* Rb2AuCuSe2 (C2/m, No. 12), -2% uniaxial strain parallel to [001]: DFT-LDA E_strained − E_unstrained 2.360 meV atom⁻¹, axial stress under uniaxial loading (tensile positive) -1.247 GPa
* Ba2Te2SeS (P1), -1.2% biaxial strain in the (001) plane: MS0 E_strained − E_unstrained 2.285 meV atom⁻¹, avg. in-plane stress (+ = tension) -0.769 GPa
* W2MoGeC4 (P3m1, No. 156), ε_biax = -1% in the (11-20) plane: PET-OMat-S (machine-learned potential) E_strained − E_unstrained 2.346 meV atom⁻¹, avg. in-plane stress (+ = tension) -2.819 GPa
* 1T-PtS2, +1.12% shear deformation between [1-100] and [0001]: GFN1-xTB (tight binding) (remark: doubtful: it relaxed to a cell whose proportions differ from the given one's by over 8%) E_strained − E_unstrained -49.40 meV atom⁻¹, tangential stress 0.678 GPa